Calculated properties

formula; space group; system; theory; remark; result
Ag3AuHg2O8; P-1; -; MACE-MPA-0 (machine-learned potential); -; bulk modulus 81 GPa
A15 elemental chromium; -; Sb_Cr center (14-fold site), 1 in 32; MS-PBEl; doubtful: it includes the strain energy of another functional's geometry; ΔE_sub 1.28 eV
Ba2RuIrGa6; Fm-3m; Pd_Ru center, 1 in 4; PBEsol; doubtful; ΔE_sub -0.19 eV
Ag2ZnSiS4; C2; -; HSE06; -; V/N 21.1 A^3/atom
SrZnO2; R-3m; N substituting for O, 1 in 14; r2SCAN; doubtful: two programs disagree under PBEsol; largest single-site spin moment (m_max) 0.602 μB
YCu3Al2; P6/mmm; V_Cu⁰ center, 36-atom cell; r2SCAN+SOC; -; mean density of states in a window of roughly ±0.4 eV centred on EF 0.437 states/eV per atom
Ca3Ag2Zn; Cmmm; -; vdW-DF-cx; -; mean density of states in a window of roughly ±0.4 eV centred on EF 0.710 states/eV per atom
Hf2CSb; R-3m; (11-20) slab, 10.1 Å film; r2SCAN; -; surface energy 1.72 J m⁻²
SrCaCr2O8; I-4m2; (1 0 0) slab, 7.4 Å film; HSEsol; -; ionization energy 8.41 eV
TaNbSnTe6; Cm; -; BEEF-vdW; -; mean density of states in a window of roughly ±0.4 eV centred on EF 0.572 states/eV per atom
Zr3CAs; Cmcm; (1 1 0) slab, 13.3 Å film; HSE06; -; theoretical Eg 0.00 eV
β-strontium carbodiimide; -; (10-10) slab, 5.7 Å film; r2SCAN; -; EA 2.61 eV
Ga3AlP4; I-42m; -; r2SCAN; -; "unit-cell edge length a 5.462 Å; c 10.91 Å"
KRhTe2; P-3m1; -; PBEsol; -; theoretical direct gap Eg,dir 0.794 eV
Hf2SSe3; P21/m; 2D slab, 1 layer; HSE06+D3(BJ); doubtful; electron effective mass 0.36 mₑ
Co8Ga7Ni; Cmmm; middle pair; r2SCAN; -; mean density of states in a window of roughly ±0.4 eV centred on EF 0.666 states/eV per atom
C15 TiCr2; -; Rh_Ti center, 1 in 8; r2SCAN; -; "unit-cell edge length a 6.799 Å; average distance from the dopant site to its 16 nearest neighbors 2.855 Å; lattice volume change on a per-atom basis -1.061 %"
Lu3In3Te5Se; Cm; -; r2SCAN; -; heat of formation -1.12 eV per atom
Sc6IrTeSe; P-62c; -; rVV10; doubtful: it includes the strain energy of another functional's geometry; heat of formation -0.83 eV per atom
V2Pt9Ag; P4/mmm; -; r2SCAN; -; "mean density of states in a window of roughly ±0.4 eV centred on EF 0.874 states/eV per atom; degree of spin polarisation around EF 28.03 %; largest single-site spin moment (m_max) 1.357 μB"
W6Ni7; R-3m; -; SevenNet-0 (machine-learned potential); -; min. optical phonon freq. at Γ (imag. as negative) 64.73 cm⁻¹
Sr2Mg2SiGe; P4mm; Pb_Mg center, 1 in 8; r2SCAN+SOC; doubtful: it includes the strain energy of another functional's geometry; ΔE_sub 1.36 eV
MnP-type tungsten monophosphide; Pnma; (0 1 0) slab, 4.8 Å film; HSE06; doubtful: it includes the strain energy of another functional's geometry; surface energy 2.21 J m⁻²
CdSnSb2; I-42d; (110) surface, 18.4 Å film; PBEsol; -; ionization energy 4.52 eV